intermetallic Ag₄AuZn₁₀ (C2/m, monoclinic), 197Au nuclear gamma resonance (NGR) spectrum / DFT-r2SCAN / quadrupole splitting (QS) at the Au site 1.91 mm/s / V_zz(Au) 17.9 ×10²¹ V/m² / asymmetry parameter η of the Au EFG tensor 0.22
intermetallic Ag₂Au₂Zn₇ (C2/m, monoclinic), 197Au nuclear gamma resonance (NGR) spectrum / DFT-r2SCAN / quadrupole splitting (QS) at the Au site 0.89 mm/s / V_zz(Au) 8.33 ×10²¹ V/m² / asymmetry parameter η of the Au EFG tensor 0.13